Relaxed structures from a DFT study of these cases:
- N on Si's site with added H near the interface of SiO2 on Si(001) (model 3)
- N on Si's site near the interface of SiO2 on Si(001) (model 3)

They can include metastable forms and reference structures, such as a clean host or a free molecule. Learned potentials proposed many of the starting structures, and made any amorphous part.

A periodic cell (H7NO69Si132, charge -1, net moment 1 μB), relaxed in r2SCAN:
209
Lattice="10.8886 0 0 0 10.8886 0 0.5359 0.1607 30.0152" pbc="T T T"
O 2.809 8.196 0.139
O 8.317 2.713 0.232
Si 4.383 4.111 0.644
Si 1.655 7.106 0.597
Si 3.924 9.321 0.615
Si 1.278 1.274 0.706
Si 7.447 7.375 0.744
Si 9.133 9.095 0.723
Si 7.242 1.576 0.762
Si 9.436 3.773 0.827
Si 2.805 5.415 1.842
Si 8.32 5.519 1.946
Si 5.573 8.209 1.917
Si 2.826 0.034 1.961
Si 5.67 2.772 2.048
Si 0.084 8.209 1.951
Si 8.293 10.845 2.069
Si 0.043 2.612 2.165
Si 4.218 6.763 3.239
Si 4.226 1.381 3.315
Si 1.483 4.083 3.307
Si 1.451 9.564 3.329
Si 6.983 4.163 3.379
Si 9.713 6.787 3.354
Si 6.838 9.564 3.382
Si 9.625 1.257 3.496
Si 2.85 8.148 4.612
Si 5.531 0.033 4.743
Si 2.853 2.735 4.671
Si 8.29 2.731 4.733
Si 0.157 5.428 4.716
Si 5.553 5.466 4.692
Si 8.277 8.165 4.66
Si 0.139 10.84 4.793
Si 4.209 4.091 6.048
Si 1.518 6.808 6.039
Si 6.926 6.817 6.042
Si 4.175 9.506 6.035
Si 1.5 1.369 6.06
Si 6.915 1.386 6.084
Si 9.677 4.066 6.071
Si 9.626 9.487 6.084
Si 0.136 2.706 7.432
Si 5.56 2.742 7.423
Si 2.861 5.45 7.417
Si 8.287 5.435 7.386
Si 11.015 8.136 7.406
Si 5.562 8.17 7.402
Si 2.834 10.874 7.401
Si 8.284 10.889 7.424
Si 4.197 1.356 8.737
Si 9.655 6.771 8.747
Si 9.653 1.349 8.797
Si 1.504 4.069 8.767
Si 6.941 4.09 8.773
Si 4.221 6.81 8.788
Si 1.471 9.518 8.763
Si 6.914 9.528 8.772
Si 2.866 2.703 10.119
Si 8.285 2.724 10.144
Si 5.593 5.444 10.141
Si 11.01 5.411 10.098
Si 8.296 8.14 10.087
Si 2.84 8.179 10.13
Si 5.536 10.903 10.099
Si 11.019 10.865 10.146
Si 1.479 6.765 11.44
Si 1.521 1.339 11.488
Si 6.876 1.362 11.467
Si 4.239 4.052 11.48
Si 9.678 4.073 11.498
Si 6.958 6.811 11.493
Si 9.645 9.473 11.465
Si 4.18 9.581 11.489
Si 8.216 10.826 12.742
Si 11.056 2.692 12.821
Si 2.858 5.418 12.78
Si 10.994 8.078 12.813
Si 5.572 8.221 12.775
Si 5.547 2.696 12.903
Si 8.327 5.443 12.861
Si 2.844 10.911 12.934
Si 9.606 1.276 14.013
Si 4.209 6.843 14.064
Si 1.546 4.06 14.179
Si 6.963 4.07 14.198
Si 1.462 9.417 14.155
Si 6.899 9.537 14.203
Si 9.654 6.798 14.28
Si 4.201 1.383 14.375
Si 8.393 2.663 15.448
Si 5.731 5.675 15.384
Si 10.83 10.695 15.373
Si 2.906 8.156 15.521
Si 11.099 5.407 15.55
Si 8.205 8.149 15.561
Si 3.053 3.007 15.709
Si 5.615 10.897 15.675
H 6.754 6.722 15.872
O 0.985 0.837 16.12
Si 10.078 3.671 16.734
Si 4.247 4.681 16.833
Si 7.284 1.211 16.909
Si 1.794 6.582 16.861
Si 4.348 9.367 16.933
Si 9.303 9.704 16.895
Si 0.79 2.019 17.209
O 2.31 2.616 17.169
O 3.021 5.624 17.388
O 8.326 10.927 17.419
H 3.422 10.2 17.762
O 4.992 4.019 18.104
H 9.583 4.067 18.068
O 6.871 2.169 18.172
O 1.04 7.194 18.165
O 10.03 9.044 18.195
N 7.04 7.457 18.395
O 11.193 1.288 18.568
Si 5.706 8.371 18.62
Si 6.355 3.563 18.846
O 7.453 4.744 18.84
O 9.498 6.501 18.928
Si 10.584 7.692 18.917
Si 7.877 6.312 19.228
O 5.971 9.868 19.33
O 4.633 7.636 19.654
Si 10.926 1.281 20.154
O 5.899 3.204 20.352
O 11.045 8.152 20.407
O 9.338 1.236 20.537
O 0.699 2.638 20.703
O 4.671 0.869 20.764
Si 5.644 10.466 20.786
O 0.69 10.803 20.755
O 7.838 6.325 20.887
O 3.299 3.067 20.96
Si 4.757 2.428 21.187
Si 4.545 7.763 21.252
O 1.606 5.017 21.438
Si 10.914 9.447 21.359
O 7.026 10.994 21.442
Si 8.6 0.287 21.638
Si 1.83 3.395 21.559
O 9.332 9.732 21.605
O 3.028 7.364 21.662
O 4.934 9.293 21.673
O 5.532 6.749 22.041
Si 7.025 6.167 22.253
Si 2.325 6.112 22.387
O 5.217 2.588 22.739
O 6.99 4.61 22.737
O 0.742 9.153 22.773
O 8.808 0.95 23.099
O 1.62 2.835 23.061
O 3.479 5.266 23.155
O 1.307 6.683 23.505
O 7.679 7.024 23.474
Si 6.202 3.514 23.624
H 2.071 3.254 23.8
Si 0.654 8.085 23.972
O 10.021 7.789 24.353
Si 8.09 1.194 24.513
O 7.193 2.538 24.452
O 5.321 4.325 24.723
Si 3.921 5.112 24.685
Si 8.586 7.242 24.78
O 7.19 10.778 24.92
O 2.732 4.202 25.324
O 1.395 8.68 25.266
O 4.042 6.558 25.383
O 9.281 1.426 25.586
O 8.734 5.816 25.559
O 5.44 8.822 25.736
O 7.966 8.365 25.783
Si 6.882 9.555 25.943
H 2.867 10.639 25.901
O 0.732 2.684 26.164
Si 4.539 7.667 26.448
Si 2.163 9.471 26.439
Si 2.006 3.567 26.613
Si 10.138 2.235 26.675
O 9.352 3.614 27.033
Si 8.954 5.189 27.029
O 3.247 8.42 27.075
O 3.082 2.622 27.357
O 5.242 4.178 27.443
O 6.908 10.207 27.432
O 1.597 4.796 27.57
O 5.394 6.857 27.577
O 1.1 9.982 27.554
O 5.35 1.468 27.736
O 10.148 6.04 27.753
O 10.356 1.205 27.917
O 7.576 5.346 27.851
Si 4.535 2.833 28.024
Si 5.997 5.455 28.124
Si 6.126 0.253 28.488
Si 0.568 5.531 28.567
Si 11.019 10.764 28.581
O 9.907 9.728 29.16
O 1.377 6.731 29.283
H 7.698 7.303 29.326
O 5.069 10.213 29.294
O 7.19 0.947 29.477
O 4.389 3.11 29.615
O 10.937 4.436 29.627
H 2.319 2.354 29.7
O 5.75 5.358 29.73
O 0.938 0.304 29.914

A periodic cell (H7NO69Si132, charge +2), relaxed in r2SCAN:
209
Lattice="10.8886 0 0 0 10.8886 0 0.5359 0.1607 30.0152" pbc="T T T"
O 2.806 8.164 0.144
O 8.32 2.68 0.23
Si 1.653 7.079 0.604
Si 3.919 9.292 0.61
Si 1.279 1.233 0.705
Si 4.376 4.084 0.667
Si 7.445 7.338 0.734
Si 9.126 9.061 0.719
Si 7.241 1.551 0.765
Si 9.447 3.732 0.818
Si 2.796 5.386 1.85
Si 8.325 5.483 1.929
Si 0.078 8.181 1.949
Si 5.571 8.173 1.902
Si 2.828 10.888 1.96
Si 5.672 2.742 2.056
Si 8.289 10.81 2.065
Si 0.044 2.57 2.162
Si 4.218 6.733 3.23
Si 4.227 1.346 3.308
Si 1.476 4.046 3.301
Si 9.708 6.75 3.342
Si 1.45 9.531 3.323
Si 6.992 4.134 3.372
Si 6.831 9.524 3.368
Si 9.624 1.218 3.489
Si 2.848 8.112 4.599
Si 8.264 8.121 4.642
Si 2.85 2.698 4.655
Si 8.291 2.693 4.721
Si 0.149 5.389 4.702
Si 5.556 5.435 4.678
Si 5.527 10.882 4.73
Si 0.138 10.803 4.785
Si 1.501 1.334 6.046
Si 4.209 4.055 6.019
Si 1.514 6.769 6.016
Si 6.921 6.778 6.038
Si 4.172 9.468 6.022
Si 6.912 1.344 6.063
Si 9.675 4.028 6.058
Si 9.615 9.443 6.054
Si 0.136 2.667 7.414
Si 5.556 2.706 7.39
Si 2.86 5.41 7.386
Si 8.284 5.389 7.374
Si 5.552 8.131 7.393
Si 11.001 8.094 7.369
Si 2.833 10.836 7.383
Si 8.277 10.839 7.393
Si 4.202 1.324 8.708
Si 1.512 4.03 8.739
Si 9.655 6.732 8.723
Si 1.451 9.474 8.718
Si 9.645 1.299 8.757
Si 6.93 4.041 8.752
Si 4.207 6.763 8.768
Si 6.916 9.483 8.756
Si 2.877 2.669 10.09
Si 8.273 2.655 10.105
Si 5.584 5.398 10.117
Si 11.023 5.377 10.063
Si 2.797 8.13 10.084
Si 8.287 8.078 10.074
Si 11.004 10.816 10.104
Si 5.548 10.88 10.067
Si 1.508 1.297 11.425
Si 9.666 4.027 11.413
Si 1.469 6.722 11.44
Si 9.64 9.428 11.434
Si 4.158 9.538 11.387
Si 6.882 1.316 11.473
Si 4.245 4.01 11.467
Si 6.946 6.747 11.484
Si 11.07 2.69 12.732
Si 5.52 8.195 12.691
Si 8.208 10.741 12.74
Si 8.327 5.332 12.822
Si 2.883 5.391 12.77
Si 10.946 8.021 12.806
Si 2.87 10.895 12.84
Si 5.572 2.679 12.904
Si 9.564 1.315 13.94
Si 1.536 4.033 14.127
Si 4.275 6.791 14.058
Si 1.576 9.293 14.064
Si 6.811 9.473 14.164
Si 4.195 1.351 14.315
Si 6.988 4.022 14.263
Si 9.595 6.703 14.258
Si 11.118 10.875 14.965
Si 5.97 5.851 15.409
Si 7.754 7.704 15.415
Si 11.077 5.343 15.523
Si 2.942 8.071 15.529
Si 8.374 2.514 15.55
Si 3.064 2.986 15.606
Si 5.543 10.853 15.659
O 0.734 0.537 16.373
Si 10.106 3.579 16.717
Si 4.333 4.695 16.717
Si 1.808 6.481 16.813
Si 7.219 0.998 16.996
O 2.312 2.439 17.007
Si 4.3 9.331 16.966
Si 0.788 1.926 17.257
O 3.07 5.567 17.336
Si 8.237 8.812 17.45
O 7.952 10.448 17.498
H 3.37 10.123 17.827
O 5.012 3.88 17.944
O 9.809 8.669 17.922
H 9.653 3.982 18.099
O 6.95 2.113 18.21
O 1.04 7.026 18.177
N 7.269 7.829 18.576
O 0.372 1.377 18.697
H 9.804 5.438 18.713
Si 5.651 8.499 18.75
Si 6.316 3.511 18.803
O 7.281 4.884 18.771
Si 10.642 7.663 18.856
O 9.486 6.333 18.989
Si 7.74 6.345 19.334
O 5.807 9.99 19.392
O 4.941 7.503 19.825
Si 10.916 1.348 20.27
O 5.857 3.248 20.311
O 10.971 8.237 20.295
O 9.309 1.291 20.567
O 0.656 2.705 20.833
O 0.645 10.835 20.825
O 4.585 0.953 20.851
O 7.736 6.374 20.924
Si 5.559 10.567 20.891
O 3.274 3.18 20.964
Si 4.716 2.526 21.225
O 6.978 0.188 21.445
Si 4.622 7.768 21.415
Si 10.831 9.476 21.364
O 1.566 5.07 21.548
O 9.238 9.743 21.51
Si 8.558 0.327 21.659
Si 1.826 3.451 21.661
O 3.091 7.332 21.656
O 4.89 9.342 21.724
O 5.61 6.866 22.312
Si 7.085 6.215 22.419
Si 2.368 6.131 22.478
O 5.232 2.692 22.74
O 0.622 9.073 22.739
O 7.049 4.648 22.8
O 8.817 0.911 23.127
O 1.701 2.827 23.131
O 3.527 5.263 23.194
O 7.947 7.063 23.471
O 1.408 6.756 23.601
Si 6.237 3.542 23.683
H 2.128 3.229 23.898
Si 0.729 8.149 24.061
O 7.209 2.515 24.446
Si 8.096 1.163 24.554
O 10.17 7.809 24.633
Si 3.939 5.098 24.748
O 5.369 4.357 24.77
Si 8.696 7.255 24.899
O 7.181 10.752 24.919
O 1.591 8.926 25.153
O 2.759 4.15 25.334
O 4.022 6.547 25.428
O 9.286 1.396 25.61
O 8.738 5.797 25.606
O 5.442 8.792 25.739
O 7.972 8.365 25.821
Si 6.87 9.542 25.969
H 3.009 10.755 26.135
O 0.726 2.666 26.165
Si 4.538 7.659 26.49
Si 2.245 9.558 26.495
Si 1.995 3.546 26.631
Si 10.142 2.212 26.704
O 9.345 3.582 27.054
Si 8.942 5.152 27.081
O 3.249 8.419 27.105
O 3.055 2.603 27.395
O 6.892 10.208 27.441
O 5.191 4.179 27.465
O 1.577 4.805 27.538
O 1.078 9.959 27.541
O 5.397 6.851 27.607
O 5.339 1.466 27.743
O 10.12 6.014 27.808
O 10.361 1.188 27.943
O 7.55 5.297 27.87
Si 4.513 2.818 28.051
Si 5.975 5.436 28.153
Si 6.104 0.247 28.5
Si 0.565 5.505 28.58
Si 11.014 10.734 28.592
O 9.899 9.697 29.159
O 1.376 6.7 29.295
H 7.695 7.27 29.315
O 5.046 10.196 29.289
O 7.172 0.924 29.492
O 4.382 3.081 29.644
O 10.967 4.38 29.626
H 2.313 2.313 29.698
O 5.737 5.338 29.758
O 0.942 0.252 29.926

A periodic cell (H7NO69Si132, charge +2), relaxed in r2SCAN:
209
Lattice="10.8886 0 0 0 10.8886 0 0.5359 0.1607 30.0152" pbc="T T T"
O 2.804 8.169 0.138
O 8.32 2.683 0.229
Si 1.652 7.082 0.599
Si 3.917 9.296 0.608
Si 1.278 1.246 0.707
Si 4.383 4.086 0.663
Si 7.445 7.343 0.733
Si 9.126 9.064 0.719
Si 7.243 1.554 0.768
Si 9.444 3.739 0.817
Si 2.801 5.39 1.843
Si 8.325 5.488 1.93
Si 0.08 8.184 1.947
Si 5.571 8.179 1.9
Si 2.826 10.894 1.957
Si 5.674 2.746 2.058
Si 8.292 10.814 2.066
Si 0.044 2.582 2.163
Si 4.22 6.737 3.227
Si 4.227 1.35 3.307
Si 1.481 4.054 3.3
Si 9.71 6.754 3.342
Si 1.451 9.536 3.321
Si 6.994 4.138 3.373
Si 6.832 9.529 3.368
Si 9.627 1.224 3.488
Si 2.851 8.118 4.596
Si 8.267 8.126 4.642
Si 2.853 2.704 4.655
Si 8.293 2.697 4.721
Si 0.153 5.396 4.702
Si 5.558 5.44 4.677
Si 5.529 10.887 4.729
Si 0.141 10.809 4.784
Si 1.503 1.339 6.045
Si 4.212 4.061 6.021
Si 1.518 6.776 6.016
Si 6.924 6.783 6.038
Si 4.174 9.472 6.02
Si 6.915 1.349 6.063
Si 9.679 4.032 6.057
Si 9.619 9.449 6.054
Si 0.139 2.672 7.414
Si 5.56 2.712 7.39
Si 2.865 5.418 7.387
Si 8.288 5.393 7.372
Si 5.554 8.137 7.391
Si 11.006 8.1 7.369
Si 2.836 10.84 7.381
Si 8.281 10.845 7.394
Si 4.206 1.327 8.705
Si 1.515 4.036 8.737
Si 9.661 6.734 8.721
Si 1.456 9.481 8.719
Si 9.648 1.305 8.758
Si 6.935 4.047 8.753
Si 4.213 6.771 8.771
Si 6.919 9.488 8.754
Si 2.881 2.674 10.085
Si 8.279 2.662 10.109
Si 5.591 5.405 10.118
Si 11.027 5.38 10.065
Si 2.803 8.139 10.088
Si 8.291 8.08 10.068
Si 11.008 10.822 10.104
Si 5.553 10.887 10.066
Si 1.511 1.308 11.422
Si 9.672 4.033 11.422
Si 1.474 6.726 11.439
Si 9.642 9.427 11.428
Si 4.166 9.549 11.392
Si 6.886 1.322 11.474
Si 4.248 4.015 11.461
Si 6.959 6.751 11.486
Si 11.078 2.695 12.742
Si 5.532 8.2 12.689
Si 8.215 10.742 12.733
Si 8.34 5.341 12.836
Si 2.886 5.391 12.767
Si 10.943 8.019 12.802
Si 2.876 10.915 12.84
Si 5.579 2.695 12.902
Si 9.565 1.311 13.935
Si 4.293 6.783 14.046
Si 1.574 9.303 14.038
Si 1.533 4.052 14.138
Si 6.826 9.473 14.162
Si 4.19 1.389 14.317
Si 6.999 4.024 14.272
Si 9.615 6.705 14.28
Si 11.13 10.883 14.962
Si 5.988 5.863 15.416
Si 7.778 7.718 15.434
Si 8.394 2.514 15.546
Si 2.924 8.051 15.483
Si 3.061 3.029 15.628
Si 11.08 5.33 15.563
Si 5.556 10.882 15.627
O 0.794 0.571 16.338
Si 4.34 4.741 16.742
Si 10.079 3.585 16.764
Si 1.799 6.511 16.841
Si 4.265 9.36 16.875
Si 7.218 1.011 16.986
O 2.311 2.489 17.03
Si 0.787 1.948 17.25
O 3.131 5.682 17.416
Si 8.262 8.822 17.483
O 7.904 10.45 17.521
H 3.369 10.106 17.807
O 5 3.929 17.982
O 9.818 8.738 17.969
H 9.591 3.973 18.108
O 6.919 2.123 18.192
O 1.063 7.124 18.166
N 7.238 7.817 18.584
Si 5.673 8.524 18.597
O 0.387 1.35 18.677
Si 6.33 3.534 18.804
O 7.282 4.888 18.777
Si 10.581 7.606 18.872
O 9.493 6.393 18.972
Si 7.902 6.318 19.306
H 4.066 6.915 19.316
O 5.716 9.933 19.381
O 4.743 7.494 19.719
Si 10.922 1.298 20.244
O 5.863 3.228 20.31
O 11.013 8.204 20.301
O 9.315 1.223 20.541
O 0.659 2.641 20.847
O 0.669 10.8 20.804
O 4.603 0.925 20.875
O 7.755 6.363 20.909
Si 5.558 10.534 20.876
O 3.279 3.151 20.96
Si 4.728 2.51 21.224
Si 10.875 9.432 21.35
O 7.001 10.961 21.405
Si 4.552 7.739 21.47
Si 8.579 0.271 21.649
O 1.547 5.003 21.57
O 3.038 7.265 21.618
O 9.285 9.701 21.561
Si 1.826 3.384 21.664
O 4.867 9.289 21.692
O 5.587 6.787 22.19
Si 7.095 6.177 22.37
Si 2.32 6.071 22.497
O 5.234 2.673 22.744
O 0.704 9.068 22.728
O 7.051 4.619 22.779
O 8.779 0.913 23.101
O 1.74 2.761 23.139
O 3.525 5.264 23.199
O 7.83 7.061 23.484
O 1.382 6.725 23.611
Si 6.241 3.529 23.68
H 2.163 3.175 23.901
Si 0.704 8.134 24.043
Si 8.095 1.158 24.545
O 7.206 2.51 24.459
O 10.106 7.816 24.515
O 5.375 4.36 24.759
Si 3.945 5.096 24.755
Si 8.656 7.252 24.871
O 7.184 10.746 24.919
O 1.526 8.861 25.196
O 2.765 4.149 25.336
O 4.032 6.552 25.418
O 9.303 1.392 25.581
O 8.744 5.798 25.579
O 5.442 8.795 25.737
O 7.971 8.359 25.825
Si 6.873 9.541 25.974
H 2.975 10.723 26.071
O 0.732 2.665 26.162
Si 4.54 7.661 26.491
Si 2.224 9.538 26.493
Si 2.001 3.542 26.635
Si 10.143 2.21 26.688
O 9.341 3.58 27.026
Si 8.946 5.153 27.056
O 3.249 8.418 27.102
O 3.063 2.597 27.39
O 6.897 10.207 27.443
O 5.195 4.18 27.457
O 1.588 4.8 27.543
O 5.398 6.849 27.605
O 1.088 9.97 27.557
O 5.348 1.466 27.737
O 7.555 5.304 27.847
O 10.13 6.011 27.778
O 10.351 1.187 27.928
Si 4.521 2.817 28.048
Si 5.983 5.435 28.146
Si 6.108 0.248 28.502
Si 0.565 5.506 28.573
Si 11.009 10.744 28.595
O 9.897 9.702 29.158
O 1.372 6.704 29.289
H 7.699 7.271 29.314
O 5.045 10.198 29.285
O 7.174 0.925 29.494
O 4.389 3.082 29.639
O 10.954 4.387 29.616
H 2.315 2.322 29.698
O 5.752 5.333 29.751
O 0.927 0.275 29.928

A periodic cell (H7NO69Si132, charge +2), relaxed in r2SCAN:
209
Lattice="10.8886 0 0 0 10.8886 0 0.5359 0.1607 30.0152" pbc="T T T"
O 2.804 8.168 0.138
O 8.316 2.683 0.226
Si 1.652 7.082 0.598
Si 3.918 9.295 0.605
Si 1.278 1.238 0.703
Si 4.376 4.086 0.662
Si 7.444 7.341 0.731
Si 9.124 9.062 0.717
Si 7.24 1.553 0.761
Si 9.442 3.737 0.814
Si 2.796 5.388 1.843
Si 8.322 5.485 1.927
Si 0.077 8.183 1.946
Si 5.569 8.176 1.896
Si 2.828 10.892 1.956
Si 5.671 2.744 2.053
Si 8.288 10.812 2.061
Si 0.042 2.576 2.157
Si 4.217 6.735 3.224
Si 4.226 1.348 3.304
Si 1.476 4.049 3.295
Si 9.707 6.752 3.338
Si 1.45 9.534 3.317
Si 6.99 4.136 3.368
Si 6.829 9.527 3.364
Si 9.623 1.221 3.484
Si 2.849 2.7 4.65
Si 2.848 8.115 4.593
Si 8.263 8.123 4.637
Si 8.289 2.695 4.716
Si 0.148 5.391 4.697
Si 5.554 5.437 4.673
Si 5.526 10.883 4.726
Si 0.137 10.806 4.779
Si 1.499 1.336 6.04
Si 4.207 4.058 6.014
Si 1.514 6.771 6.011
Si 6.92 6.78 6.033
Si 9.614 9.445 6.047
Si 4.171 9.47 6.017
Si 6.911 1.346 6.058
Si 9.675 4.029 6.053
Si 0.135 2.668 7.409
Si 5.555 2.708 7.383
Si 2.859 5.412 7.38
Si 8.283 5.39 7.367
Si 5.551 8.133 7.388
Si 11.001 8.096 7.362
Si 2.832 10.837 7.376
Si 8.277 10.841 7.388
Si 4.201 1.325 8.7
Si 1.511 4.033 8.733
Si 6.929 4.043 8.746
Si 9.656 6.731 8.715
Si 1.45 9.476 8.711
Si 6.917 9.483 8.749
Si 9.643 1.301 8.751
Si 4.207 6.764 8.763
Si 2.877 2.671 10.082
Si 8.274 2.659 10.1
Si 5.583 5.398 10.111
Si 11.022 5.378 10.059
Si 2.795 8.131 10.078
Si 8.287 8.076 10.065
Si 11.003 10.817 10.096
Si 5.548 10.882 10.058
Si 1.505 1.302 11.414
Si 9.665 4.03 11.412
Si 1.469 6.721 11.436
Si 9.642 9.422 11.424
Si 4.159 9.54 11.377
Si 6.88 1.319 11.463
Si 4.243 4.012 11.462
Si 6.949 6.745 11.477
Si 11.074 2.695 12.728
Si 5.519 8.193 12.677
Si 8.21 10.741 12.72
Si 8.328 5.334 12.825
Si 2.879 5.389 12.769
Si 10.944 8.017 12.803
Si 2.867 10.899 12.826
Si 5.573 2.683 12.898
Si 9.569 1.304 13.919
Si 4.282 6.789 14.048
Si 1.581 9.294 14.048
Si 1.525 4.043 14.133
Si 6.817 9.47 14.142
Si 4.181 1.363 14.3
Si 6.989 4.019 14.265
Si 9.602 6.698 14.265
Si 11.126 10.873 14.954
Si 5.969 5.851 15.411
Si 7.76 7.715 15.406
Si 8.413 2.519 15.531
Si 11.065 5.332 15.546
Si 2.928 8.053 15.51
Si 3.056 2.996 15.608
Si 5.543 10.858 15.621
O 0.742 0.545 16.354
Si 4.316 4.711 16.727
Si 10.088 3.586 16.764
Si 1.78 6.499 16.831
Si 7.204 1.031 16.945
Si 4.291 9.333 16.926
O 2.311 2.438 17.006
Si 0.779 1.932 17.25
O 3.061 5.592 17.342
Si 8.232 8.786 17.467
O 7.781 10.432 17.642
O 9.789 8.737 17.943
H 3.418 10.101 17.867
O 4.998 3.904 17.958
H 9.587 3.97 18.104
O 1.035 7.126 18.14
O 6.897 2.1 18.185
N 7.243 7.78 18.556
O 0.382 1.349 18.685
Si 5.628 8.356 18.651
Si 6.325 3.536 18.787
O 7.299 4.867 18.751
Si 10.57 7.616 18.859
H 6.679 10.373 18.933
O 9.495 6.395 18.987
Si 7.902 6.297 19.309
O 5.904 9.962 19.412
O 4.834 7.547 19.787
Si 10.934 1.335 20.257
O 5.873 3.238 20.299
O 11.004 8.251 20.268
O 9.324 1.273 20.567
O 4.614 0.949 20.837
O 0.669 2.692 20.822
O 0.667 10.838 20.836
O 3.28 3.169 20.946
O 7.727 6.346 20.903
Si 5.574 10.581 20.982
Si 4.728 2.542 21.212
Si 10.87 9.454 21.344
O 7.02 0.157 21.442
Si 4.585 7.744 21.396
O 9.275 9.734 21.539
O 1.569 5.054 21.554
Si 8.613 0.316 21.682
Si 1.83 3.438 21.65
O 3.062 7.335 21.671
O 4.879 9.328 21.689
O 5.597 6.853 22.255
Si 7.079 6.199 22.379
Si 2.35 6.119 22.489
O 5.238 2.67 22.73
O 0.668 9.063 22.725
O 7.027 4.639 22.794
O 8.823 0.92 23.143
O 1.731 2.801 23.118
O 3.529 5.267 23.193
O 7.893 7.058 23.463
O 1.393 6.733 23.618
Si 6.23 3.535 23.682
H 2.132 3.221 23.89
Si 0.716 8.14 24.048
O 7.201 2.511 24.449
Si 8.091 1.163 24.568
O 10.135 7.821 24.574
Si 3.932 5.095 24.748
O 5.351 4.335 24.77
Si 8.674 7.253 24.873
O 7.173 10.748 24.91
O 1.556 8.9 25.169
O 2.744 4.154 25.328
O 4.026 6.543 25.429
O 9.273 1.393 25.63
O 8.742 5.8 25.589
O 5.433 8.795 25.737
O 7.962 8.36 25.811
Si 6.865 9.539 25.966
H 2.993 10.741 26.105
O 0.72 2.664 26.166
Si 4.532 7.66 26.491
Si 2.231 9.551 26.49
Si 1.989 3.547 26.63
Si 10.138 2.217 26.714
O 9.342 3.591 27.051
Si 8.941 5.163 27.068
O 3.241 8.418 27.102
O 3.056 2.607 27.386
O 6.892 10.211 27.434
O 5.192 4.183 27.461
O 1.575 4.805 27.538
O 1.079 9.97 27.545
O 5.392 6.856 27.61
O 5.339 1.469 27.736
O 10.121 6.023 27.795
O 7.548 5.31 27.856
O 10.361 1.198 27.954
Si 4.513 2.822 28.045
Si 5.976 5.44 28.15
Si 6.103 0.25 28.495
Si 0.561 5.511 28.575
Si 11.013 10.739 28.597
O 9.896 9.7 29.157
O 1.373 6.705 29.289
H 7.697 7.273 29.312
O 5.045 10.198 29.282
O 7.171 0.927 29.486
O 4.381 3.083 29.638
O 10.956 4.389 29.62
H 2.307 2.314 29.691
O 5.743 5.337 29.755
O 0.939 0.252 29.932
